Formula; Space group; System; Theory; Result; lab value
rhombohedral BiAlO3; #160; -; PBE; "a-axis lattice constant 5.421 Å; c lattice constant 6.803 Å; ρ 8.172 g/cm3; mean distance to the closest neighbouring atom 1.958 Å; average distance between Bi and its 3 nearest neighbours 2.277 Å"; BiAlO3 (perovskite, R3c): density 8.201 g/cm³ (from unit-cell volume)
rhombohedral Zr2W2C3; #160; iron atom occupying a tungsten lattice site (site 1 of 2), 1 in 8; PBEsol; "a-axis lattice constant 3.146 Å; c lattice constant 30.26 Å; doped-site bond distance d_avg, averaged over the 3 nearest neighbours 2.018 Å; change in average atomic volume -0.683 %"; -